Computed values

monoclinic Rb3LaSm2S6 (C2/m, monoclinic)
functional: r2SCAN+rVV10
CBM effective mass: 0.60 m₀

RbSr4(BO3)3 (Ama2)
functional: r2SCAN
CBM effective mass: 0.49 m₀

monoclinic Ba2AlAmO5 (P21, monoclinic)
functional: r2SCAN
CBM effective mass: 32.00 m₀

rhombohedral DyCoH6 (R-3m, rhombohedral)
functional: r2SCAN
CBM effective mass: 0.67 m₀

orthorhombic LaGaO3 (Pnma)
functional: r2SCAN
CBM effective mass: 0.48 m₀

orthorhombic RbAuTe (Pmma, orthorhombic)
functional: r2SCAN+rVV10
CBM effective mass: 0.41 m₀

orthorhombic CuPdSbS3 (P212121, orthorhombic)
functional: r2SCAN
CBM effective mass: 0.84 m₀

tetragonal P3BrCl14 (I4/m, tetragonal)
functional: r2SCAN+rVV10
CBM effective mass: 1.70 m₀

triclinic C24H12B2N4S4 (P-1, triclinic)
functional: r2SCAN+rVV10
CBM effective mass: 2.20 m₀

rhombohedral K2Hg(SO4)2 (R-3m, rhombohedral)
functional: r2SCAN
CBM effective mass: 0.57 m₀

orthorhombic FeAlH3 (Cmcm, orthorhombic)
functional: r2SCAN+rVV10
CBM effective mass: 0.81 m₀

ScGa3N4 (Cm)
functional: r2SCAN
CBM effective mass: 0.23 m₀

orthorhombic SrDy2CuO5 (Pnma, orthorhombic)
functional: r2SCAN
CBM effective mass: 14.00 m₀

orthorhombic CsCuZnTe2 (Cmme, orthorhombic)
functional: r2SCAN+rVV10
CBM effective mass: 0.41 m₀

monoclinic KAlTe2 (C2/c, monoclinic)
functional: r2SCAN+rVV10
CBM effective mass: 0.55 m₀

rhombohedral Cs2LiTi3F12 (R-3m, rhombohedral)
functional: r2SCAN+U
CBM effective mass: 23.00 m₀